Computed values

Q: What does HSE06 on r2SCAN geometries give for interstitial Al at the C core of the basal 30° Shockley partial in SiC [P63mc] (4H polytype, Burgers vector 1/3⟨1-100⟩, line along ⟨11-20⟩, glide plane (0001), core structure: glide set, with its core atoms paired along the line, one defect per 12.3 Å of line) (remark: the same calculation in r2SCAN missed its lab check in Si)?
A: The defect–dislocation binding energy at EF = EV + 0.46 eV, positive for attraction is 2.14 eV and the defect–dislocation binding energy at EF = EV + 2.39 eV, positive for attraction is 6.35 eV.

Task: estimate the PBE0-D3(BJ)/SMD//B3LYP-D4 result for the aqueous reaction Si(NHSiH3)2(NH2)-NH2 + H3PO4 + H3O⁺ (Si–N cleavage, silicon nitride cluster model) (3 additional explicit water molecules, 1 M preassociated etchant, associative pathway) (remark: this method missed its lab check).
Answer: ΔGRC relative to isolated reactants (T = 25 °C) -29.2 kJ/mol, ΔG‡(TS1) vs. separated reactants (Si–O formation, 25 °C) -15.6 kJ/mol, G_rel of the intermediate (adduct, 25 °C, separated reactants as reference) -87.7 kJ/mol, Gibbs free energy of TS2 (Si–N bond cleavage) relative to the separated reactants at 25 °C -60.3 kJ/mol and ΔGPC relative to isolated reactants (T = 25 °C) -118.1 kJ/mol

Q: What does PBE0-D3(BJ)/SMD//B3LYP-D4 give for the aqueous cleavage of the Ge-O bond of Ge(GeH3)(OH)2-OGeH3 (a cluster model of germanium's native oxide) by H2O2 (keeping its O-O bond) (plus 3 explicit H2O, etchant conc. 1 M, proceeding associatively) (remark: this method missed its lab check; the change with temperature is unreliable)?
A: The log10 of the Eyring rate constant per bond (s⁻¹) at 80 °C and 1 M etchant is -0.3.

Task: estimate the LDA result for (Na, Ga) co-doped layered hexagonal ZnO with 8.33% Na and 8.33% Ga on the cation sites, layers held flat (zero stress, one Zn40Na4Ga4O48 special quasirandom structure (SQS)) (remark: not checked against measurements).
Answer: relative energy (wurtzite phase = 0) 79.0 meV per formula unit